Simulation summary

The etch step (*Ge)GeBr3 + HBr(g) → *GeH + GeBr4(g) (HBr breaking the last Ge-Ge back bond; once the site has reacted with 2 Br2) on Ge(100)-(2×1), with one Br on each dimer atom (1.28 nm² cell) was studied in HSE06-D3(BJ)//r2SCAN+rVV10 (remark: r2SCAN+rVV10 missed its lab check on barriers; a barrierless path may exist; a higher saddle may lie on the way; includes the strain of a crowded layer; other bonds change too; the saddle covers only a later part of the step), where its activation barrier (from the start of the path) equals 0.85 eV and its transition-state energy (relative to the separated reactants) equals -0.18 eV. The etch step (*O)2SiF2 + HF(g) + NH3(g) → (*O)SiF3 + *OH + NH3(g) (HF breaking the Si-O back bond, with NH3 as the proton's relay; once the site has reacted with 1 HF) on hydroxylated low-cristobalite SiO$_2$(101) with 4.9 non-geminal silanols per nm² (1.63 nm² surface cell) was studied in ωB97M-V//r2SCAN+rVV10 (remark: r2SCAN+rVV10 missed its lab check on barriers; a higher saddle may lie on the way), where its activation barrier (from the adsorbed state) equals 0.59 eV, its transition-state energy (relative to the separated reactants) equals -0.87 eV, its reverse barrier (from an intermediate) equals 0.52 eV and its overall barrier (largest rise from any state to a later one, desorption included) equals 1.11 eV.